DFT results

Within r²SCAN, monoclinic NpPa2K3N6 [#12] is found to have an atomic volume of 17.7 Å^3/atom.
orthorhombic Pt2K3S4 [#63] was studied in r²SCAN+rVV10, where its atomic volume equals 26.3 Å^3/atom.
orthorhombic SnAg2Ca [#59] was studied in r²SCAN, where its atomic volume equals 22.7 Å^3/atom.
Within r²SCAN, TlRu2O8 [C2/m] is found to have an atomic volume of 17.0 Å^3/atom.
Within r²SCAN, hexagonal PtScGe [#186] is found to have an atomic volume of 17.5 Å^3/atom.
Within r²SCAN, orthorhombic Ga4CuPtY2 [#38] is found to have an atomic volume of 17.9 Å^3/atom.
Within r²SCAN+rVV10, tetragonal PuCs2Br2Cl4 [#139] is found to have an atomic volume of 33.4 Å^3/atom.
Within r²SCAN+rVV10, U2SnS6 [C2/m] is found to have an atomic volume of 29.1 Å^3/atom.
Within r²SCAN, monoclinic LiCs2F3 [#12] is found to have an atomic volume of 20.6 Å^3/atom.
hexagonal Ag5Sc [#189] was studied in r²SCAN, where its atomic volume equals 17.9 Å^3/atom.
Within r²SCAN, trigonal Pd2MgSrGe2 [#164] is found to have an atomic volume of 20.2 Å^3/atom.
monoclinic IrBrCl2 [#8] was studied in r²SCAN+rVV10, where its atomic volume equals 23.9 Å^3/atom.
Within r²SCAN+rVV10, La8AsSe3S4 [R-3m] is found to have an atomic volume of 26.8 Å^3/atom.
tetragonal Sn3Rh4YSr2 [#115] was studied in r²SCAN, where its atomic volume equals 22.9 Å^3/atom.
Ce2CoGe [P21/m] was studied in r²SCAN, where its atomic volume equals 22.2 Å^3/atom.
Within r²SCAN, KBe4SbO7 [P63mc] is found to have an atomic volume of 8.9 Å^3/atom.